Calculated properties

Calculations on BaLa$_{2}$ZrO$_{6}$ (R3) with r2SCAN meta-GGA yield a static relative permittivity of 19.9.
With GGA-PBEsol, we obtain for Cu$_{2}$ZnSiO$_{4}$ (C2/m) a static relative permittivity of 10.7.
Calculations on CaMg$_{2}$H$_{6}$ (P4/mmm) (under biaxial strain of +2.4% in the (110) plane) with r2SCAN+D3(BJ)-ATM yield a static relative permittivity of 13.3.
Calculations on Ca$_{2}$GeSe$_{4}$ (Ama2) (at the lattice parameters of Sr$_{2}$GeSe$_{4}$) with r2SCAN meta-GGA yield a static relative permittivity of 14.9.
Calculations on Al$_{3}$InS$_{6}$ (Cm) (under biaxial strain of +1% in the (001) plane) with GGA-PBEsol yield a static relative permittivity of 7.2.
With GGA-PBEsol, we obtain for GaBiSbInO6 (R3) (at 2 GPa) a static relative permittivity of 28.3.
With N12, we obtain for SrMg$_{2}$H$_{6}$ (P4/mmm) (12 GPa) a static relative permittivity of 11.1.
Calculations on MgHgCdS$_{3}$ (Imm2) with GGA-PBEsol (remark: doubtful) yield a static relative permittivity of 11.4.